First-principles data

When Pb3SnSe2Te2 (space group P4/mmm, No. 123) (uniaxial [110] strain of +1.5%, laterally clamped) is calculated with GFN1-xTB (tight binding), the energy relative to the unstrained cell is 5.682 meV/atom and the uniaxial stress, positive in tension is 4.349 GPa.
We ran GGA-PBEsol on Rb2Ag2HfTe4 (space group C2/m, No. 12) ((001) biaxial strain, ε = +1%) and found that its energy relative to the unstrained cell is 1.140 meV/atom and its mean in-plane stress, positive in tension is 0.593 GPa.